Computed values

Q: What does ωB97M-V/C-PCM//B3LYP-D4 give for the aqueous cleavage of the Si-C bond of Si(OH)3-CH2OH (a cluster model of a low-k film, as made or after a plasma) by F⁻ (3 further explicit waters, etchant at 1 mol/L, associative path) (remark: this method missed its lab check)?
A: The ΔG‡(25 °C, largest rise from reactants or any earlier minimum) is 127.2 kJ/mol and the log10 k (Eyring, per bond, k in s⁻¹, 25 °C, 1 M etchant) is -9.5.

Task: estimate the HSE06 + one-dimensional multiphonon theory result for interstitial H next to interstitial O in alpha-quartz SiO2 (P3221) (net spin 1 μB at charge 0 and 0 μB at charge -1, in a metastable form at charge -1) (remark: depends on where the coupling is taken; such values missed their lab check badly, and real capture can be far faster).
Answer: direct nonradiative multiphonon electron capture cross section at T = 300 K, initial charge state 0 4.3e-23 cm², direct nonradiative multiphonon electron capture cross section at T = 150 K, initial charge state 0 3.6e-24 cm², direct nonradiative multiphonon electron capture cross section at T = 450 K, initial charge state 0 5.1e-22 cm², C_n (300 K, direct multiphonon capture, defect charge q = 0 before capture) 7.2e-16 cm³/s and apparent activation energy for thermally activated electron capture, from σ_n(T) near 300 K, capture at charge 0 0.14 eV

Q: What does r²SCAN give for W migration by the interstitial mechanism in ZrB2 (P6/mmm) (remark: not checked against measurements; a lower path may be missing)?
A: The in-plane migration barrier, (001) plane is 2.31 eV, the upper limit on the migration energy for diffusion in all three dimensions is 2.51 eV and the E_m for the direct interstitial mechanism, solute never residing on a host site is 2.09 eV.

Q: What does B2GP-PLYP-D3(BJ)//ωB97X-D3(BJ) give for the gas-phase EI fragmentation pathway GaHI + e⁻ → GaI + H⁺ + 2e⁻ (remark: not checked against measurements)?
A: The thermochemical threshold at 0 K is 14.56 eV.